crystal  space group  case  experiment  method  result
BiAlO3  P4mm  at 5 GPa  -  HSE  mean atomic volume 11 Å3/atom
hexagonal CaZrSe2  #194  -  -  HSE  computed band-gap energy 0.4 eV
cubic NaBaHgSb  #216  -  -  PBEsol+D3  enthalpy of formation -0.7 eV/atom
6H-SiC  #186  ε_biax = +0.8% in the (0001) plane  SiC (6H, P63mc): thermal conductivity 4.9 W/(cm K) (293 K, doping 1e17 cm-3); unstrained SiC (6H, P63mc): thermal conductivity 4.9 W/(cm K) (in the basal plane, 298 K), thermal conductivity 273 W/(m K) (single crystal, along c, 300 K, semi-insulating)  r²SCAN  lowest zone-centre optic mode frequency (negative when imaginary) 147.3 cm^-1; average κL at 300 K 318.4 W/m·K; basal-plane (⊥ c) lattice thermal conductivity at T = 300 K 360.2 W/m·K; c-axis κ_lat at 300 K 234.7 W/m·K; orientation-averaged phonon thermal conductivity at 300 K for isotopically pure material 356.0 W/m·K
monoclinic Al2Se5  #12  -3% axial strain in the [010] direction  -  SevenNet-0+D3(BJ) (machine-learned potential)  mean atomic volume 24 Å3/atom
orthorhombic Cd5Hg2S6Se  #44  -  -  GGA-PBEsol  lowest zone-centre optic mode frequency (negative when imaginary) 20.62 cm^-1
tetragonal NbTa4  #139  -  -  SevenNet-0 (machine-learned potential)  lowest zone-centre optic mode frequency (negative when imaginary) 60.12 cm^-1
cubic RuAl  #198  -  -  LDA  DOS within ~0.2 eV of EF 0.741 states/eV per atom